## amorphous InGaZnO4 of low density (5.24 g/cm³), O atom (bonded to 1 In and 2 Zn; to 2 In and 2 Zn without the defect; 2.89 Å from the defect) at interstitial H (charge -1; as a hydroxyl; nearest metals Ga at 2.5 Å, In at 2.6 Å, Zn at 2.8 Å, In at 3.0 Å and In at 3.1 Å)
r²SCAN results
remark: such values missed their lab check; a learned potential made the glass; metals trap two of the electrons, and in HSE06 such forms are almost never as stable as charge +1; the sign means little, as η is near 1
¹⁷O QCC (C_Q): 4.94 MHz
quadrupolar asymmetry parameter η$_Q$: 0.90